Within CCSD(T) with measured sublimation enthalpies, the reaction Ru(chd)(CO)3(g) + O3(g) → Ru(s) + C6H6(g) + 3 CO2(g) + H2(g) (chd: 1,3-cyclohexadiene) is found to have a change in enthalpy on reaction, ΔH, at 298 K of -8.62 eV.
Within ωB97M-V with measured sublimation enthalpies and rev-vdW-DF2's formation energy of the solid, the reaction Ti(N(CH3)2)3Cp(g) + 2 SiH4(g) → TiSi2(s) + CpH(g) + 3 CH3NCH2(g) + 5 H2(g) (remark: this method missed its lab check) is found to have a change in enthalpy on reaction, ΔH, at 298 K of 2.82 eV.
Within CCSD(T) with measured sublimation enthalpies, the reaction Mo((CH3)3CN)2Cl2(g) + 2 Al(CH3)3(g) → Mo(s) + 2 Al(CH3)2Cl(g) + 2 CH3C(CH2)CH3(g) + 1/2 HCN(g) + 3/4 H2(g) + 3/4 N2(g) + 3/2 CH4(g) is found to have a change in enthalpy on reaction, ΔH, at 298 K of -1.09 eV.
the reaction Ir(hfac)(CO)2(g) + 5/2 O3(g) → Ir(s) + CF3CHO(g) + 3/2 CF2O(g) + 1/2 CO2(g) + 3 CO(g) + 5/2 O2(g) (hfac: hexafluoroacetylacetonate) was studied in ωB97M-V with measured sublimation enthalpies (remark: this method missed its lab check), where its change in enthalpy on reaction, ΔH, at 298 K equals -8.17 eV.
Within ωB97M(2) with measured sublimation enthalpies, the reaction CoCp(CO)2(g) + 1/6 (CH3)2NNH2(g) → Co(s) + CpH(g) + 1/3 HCN(g) + 2 CO(g) (remark: the same calculation in ωB97M-V missed its lab check) is found to have a change in enthalpy on reaction, ΔH, at 298 K of 3.30 eV.